Calculated properties

Within GGA-PBE, the (010) surface of Hf2CN (space group Pmmn) (4.6 Å thick film) is found to have a mean distance to the nearest neighbour of 2.206 Å, a distance between the film's outermost nuclei of 2.358 Å and a shortest distance between two atoms of 2.168 Å.
Within GGA-PBEsol, the (10-10) surface of BaTaS3 (space group P63/mmc) (17.7 Å thick film) is found to have a mean distance to the nearest neighbour of 2.630 Å, a distance between the film's outermost nuclei of 15.90 Å and a shortest distance between two atoms of 2.452 Å.
The (010) surface of TiPtSi2 (space group Pmc21) (9.4 Å thick film) was studied in GGA-PBE, where its mean distance to the nearest neighbour equals 2.421 Å, its distance between the film's outermost nuclei equals 8.823 Å and its shortest distance between two atoms equals 2.358 Å.
The (110) surface of zinc-blende FeN (10.3 Å thick film) was studied in GGA-PBEsol (remark: doubtful), where its mean distance to the nearest neighbour equals 1.775 Å, its distance between the film's outermost nuclei equals 8.989 Å and its shortest distance between two atoms equals 1.733 Å.
Within GGA-PBEsol, the (010) surface of TiNbSi2 (space group Cmmm) (9.0 Å film) is found to have a mean distance to the nearest neighbour of 2.573 Å, a distance between the film's outermost nuclei of 6.800 Å and a shortest distance between two atoms of 2.556 Å.
A 2D form of BiSbSe2Te (space group R3m) (1L) was studied in r2SCAN+D3(BJ), where its mean distance to the nearest neighbour equals 2.896 Å, its height between the outermost atoms equals 7.221 Å and its lattice constant a equals 4.155 Å.
The (111) surface of Co3Mn (space group Pm-3m) (7.9 Å thick film) was studied in GGA-PBEsol (remark: doubtful), where its mean distance to the nearest neighbour equals 2.337 Å, its distance between the film's outermost nuclei equals 5.856 Å and its shortest distance between two atoms equals 2.290 Å.
Within GGA-PBEsol, the (11-20) surface of Hg4ZnSe5 (space group R3m) (8.5 Å thick film) is found to have a mean distance to the nearest neighbour of 2.537 Å, a distance between the film's outermost nuclei of 7.029 Å and a shortest distance between two atoms of 2.393 Å.
The (001) surface of HfZrO4 (space group P21) (5.2 Å film) was studied in GGA-PBEsol, where its mean distance to the nearest neighbour equals 1.976 Å, its distance between the film's outermost nuclei equals 4.541 Å and its shortest distance between two atoms equals 1.916 Å.
A sheet of CrSiTe3 (space group R-3) (1 layer) was studied in rVV10, where its mean distance to the nearest neighbour equals 2.557 Å, its height between the outermost atoms equals 3.493 Å and its lattice constant a equals 6.866 Å.
Within r²SCAN, the (110) surface of NiRu (space group P4/mmm) (10.9 Å thick film) is found to have a mean distance to the nearest neighbour of 2.515 Å, a distance between the film's outermost nuclei of 8.991 Å and a shortest distance between two atoms of 2.479 Å.
Within GGA-PBEsol, the (11-20) surface of Ga3PAsSb (space group P3m1) (6.1 Å film) is found to have a mean distance to the nearest neighbour of 2.431 Å, a distance between the film's outermost nuclei of 4.947 Å and a shortest distance between two atoms of 2.323 Å.
The (11-20) surface of InAlN2 (space group P3m1) (5.0 Å thick film) was studied in GGA-PBE, where its mean distance to the nearest neighbour equals 1.915 Å, its distance between the film's outermost nuclei equals 3.628 Å and its shortest distance between two atoms equals 1.816 Å.
Within GGA-PBEsol, the (010) surface of wolframite-type ScTaO4 (space group P2/c) (11.4 Å thick film) is found to have a mean distance to the nearest neighbour of 1.933 Å, a distance between the film's outermost nuclei of 10.07 Å and a shortest distance between two atoms of 1.871 Å.
The (010) surface of Ge2N2O (space group Cmc21) (5.8 Å thick film) was studied in GGA-PBEsol, where its mean distance to the nearest neighbour equals 1.776 Å, its distance between the film's outermost nuclei equals 4.339 Å and its shortest distance between two atoms equals 1.744 Å.
Within PBE+D3(BJ), a 2D form of ScSbSeTe2 (space group R3m) (1L) is found to have a mean distance to the nearest neighbour of 2.883 Å, a height between the outermost atoms of 6.892 Å and a lattice constant a of 4.070 Å.
Within GGA-PBE, the (001) surface of NiB (space group Cmcm) (8.9 Å film) is found to have a mean distance to the nearest neighbour of 1.938 Å, a distance between the film's outermost nuclei of 7.341 Å and a shortest distance between two atoms of 1.784 Å.
Within GGA-PBE, the (100) surface of α-CdSO4 (space group Pmn21) (6.6 Å thick film) is found to have a mean distance to the nearest neighbour of 1.617 Å, a distance between the film's outermost nuclei of 5.617 Å and a shortest distance between two atoms of 1.484 Å.
The (100) surface of InI (space group Cmcm) (9.5 Å thick film) was studied in r²SCAN, where its mean distance to the nearest neighbour equals 3.192 Å, its distance between the film's outermost nuclei equals 7.553 Å and its shortest distance between two atoms equals 3.123 Å.
The (010) surface of IrIn2 (space group Fddd) (5.0 Å thick film) was studied in GGA-PBE, where its mean distance to the nearest neighbour equals 2.676 Å, its distance between the film's outermost nuclei equals 4.266 Å and its shortest distance between two atoms equals 2.622 Å.
Within GGA-PBE, the (11-20) surface of rhombohedral BiAlO3 (space group R3c) (8.1 Å film) is found to have a mean distance to the nearest neighbour of 1.925 Å, a distance between the film's outermost nuclei of 7.915 Å and a shortest distance between two atoms of 1.794 Å.
The (001) surface of ZrSi2-type HfSi2 (3.6 Å thick film) was studied in GGA-PBEsol, where its mean distance to the nearest neighbour equals 2.492 Å, its distance between the film's outermost nuclei equals 2.121 Å and its shortest distance between two atoms equals 2.371 Å.
The (11-20) surface of AuCuSn2 (space group P-3m1) (6.3 Å thick film) was studied in GGA-PBEsol, where its mean distance to the nearest neighbour equals 2.650 Å, its distance between the film's outermost nuclei equals 4.197 Å and its shortest distance between two atoms equals 2.614 Å.
The (100) surface of CeAgSb2 (space group P4/nmm) (4.4 Å thick film) was studied in GGA-PBEsol, where its mean distance to the nearest neighbour equals 2.864 Å, its distance between the film's outermost nuclei equals 3.617 Å and its shortest distance between two atoms equals 2.726 Å.